Calculated properties

PET-MAD-S 1.6 (machine-learned potential) run on Sc2Ta2GaAs (space group F222), +1.6% biaxial (010) strain at constant perpendicular cell length finished: strain energy = 8.010 meV per atom, mean biaxial stress (tension positive) = 4.338 GPa
GFN1-xTB (tight binding) run on SiGe (space group R3m), -0.5% biaxial strain in the (11-20) plane finished: strain energy = 0.555 meV per atom, mean biaxial stress (tension positive) = -0.766 GPa
GFN1-xTB (tight binding) run on Sn3Si5 (space group C2/c), uniaxial [100] strain of -1.2% finished: strain energy = 1.056 meV per atom, applied uniaxial stress (σ > 0 for tension) = -1.104 GPa
SevenNet-l3i5 (machine-learned potential) run on AgTe2Se (space group I4/mmm), uniaxial [001] strain of -4.5% finished: strain energy = 16.71 meV per atom, applied uniaxial stress (σ > 0 for tension) = -4.552 GPa
PET-OMat-S (machine-learned potential) run on La2FeScO6 (space group R-3), uniaxial [0001] strain of -3% finished: strain energy = 7.491 meV per atom, applied uniaxial stress (σ > 0 for tension) = -6.308 GPa
r²SCAN run on Mg3Sb2 (space group P-3m1), +0.5% biaxial strain in the (11-20) plane finished: strain energy = 0.328 meV per atom, mean biaxial stress (tension positive) = 0.409 GPa
PET-MAD-S 1.6 (machine-learned potential) run on Co3PtGeSi3 (space group R3), +2.4% biaxial (0001) strain at constant perpendicular cell length finished: strain energy = 13.59 meV per atom, mean biaxial stress (tension positive) = 6.807 GPa
GGA-PBE run on InGaO3 (space group Cm), +2% uniaxial deformation along [010], cell otherwise fixed finished: strain energy = 3.196 meV per atom, applied uniaxial stress (σ > 0 for tension) = 4.272 GPa
PET-OMAD-S (machine-learned potential) run on Hf2TiN3 (space group C2/m), uniaxial [001] strain of +2.4% finished: strain energy = 6.617 meV per atom, applied uniaxial stress (σ > 0 for tension) = 8.026 GPa
MACE-MPA-0 (machine-learned potential) run on Pb2SO5 (space group C2/m), -3% uniaxial strain along [010] finished: strain energy = 2.560 meV per atom, applied uniaxial stress (σ > 0 for tension) = -1.646 GPa
PET-OMat-S+D3(BJ) (machine-learned potential) run on GeSiO4 (space group Cmmm), +2% biaxial strain in the (001) plane, other dimensions held finished: strain energy = 10.17 meV per atom, mean biaxial stress (tension positive) = 8.716 GPa
GGA-PBEsol run on AlAs (aluminum arsenide), -4.5% isotropic strain within the (110) plane finished: strain energy = 43.63 meV per atom, mean biaxial stress (tension positive) = -6.801 GPa
MACE-MPA-0 (machine-learned potential) run on 1H-CaAlSi, +1% isotropic strain within the (0001) plane finished: strain energy = 2.526 meV per atom, mean biaxial stress (tension positive) = 1.760 GPa
SevenNet-l3i5 (machine-learned potential) run on TiMoSi4 (space group Amm2), +1.2% isotropic strain within the (100) plane finished: strain energy = 1.640 meV per atom, mean biaxial stress (tension positive) = 1.565 GPa
MACE-MPA-0 (machine-learned potential) run on Zr2MnCoSe2 (space group R3m), -2% isotropic strain within the (0001) plane finished: strain energy = 6.875 meV per atom, mean biaxial stress (tension positive) = -3.136 GPa
DFT-LDA run on Bi2Sb2Se3STe2 (space group Pm), shear strain of +0.75% between the [100] and [010] directions finished: strain energy = 0.152 meV per atom, shear stress component = 0.234 GPa
GGA-PBEsol run on WMoGeSi3 (space group Amm2), +1% biaxial (100) strain at constant perpendicular cell length finished: strain energy = 4.670 meV per atom, mean biaxial stress (tension positive) = 5.407 GPa
GFN1-xTB (tight binding) run on Ge5Si3 (space group Cm), uniaxial [100] strain of +1.5% finished: strain energy = 1.821 meV per atom, applied uniaxial stress (σ > 0 for tension) = 1.653 GPa
PET-OMAD-S (machine-learned potential) run on HfGeSi4N8 (space group R3m), -3% biaxial (10-10) strain at constant perpendicular cell length finished: strain energy = 36.66 meV per atom, mean biaxial stress (tension positive) = -22.35 GPa
MACE-MPA-0+D3(BJ) (machine-learned potential) run on Ga4Al4N7P (space group Cm), -1.2% biaxial strain in the (010) plane finished: strain energy = 3.258 meV per atom, mean biaxial stress (tension positive) = -3.654 GPa
GGA-PBE run on K2NiF4-type strontium orthostannate (space group I4/mmm), -0.75% isotropic strain within the (001) plane finished: strain energy = 1.202 meV per atom, mean biaxial stress (tension positive) = -1.557 GPa
SevenNet-l3i5 (machine-learned potential) run on HfZrCN (space group R3m), +1.5% isotropic strain within the (0001) plane finished: strain energy = 7.723 meV per atom, mean biaxial stress (tension positive) = 6.480 GPa
PET-OMat-S (machine-learned potential) run on V2CN (space group P4/mmm), -2.4% biaxial (110) strain at constant perpendicular cell length finished: strain energy = 26.24 meV per atom, mean biaxial stress (tension positive) = -21.05 GPa
PET-OMat-S (machine-learned potential) run on CsCl-type lithium auride (space group Pm-3m), shear strain of +2.4% between the [001] and [110] directions finished: strain energy = 1.014 meV per atom, shear stress component = 0.892 GPa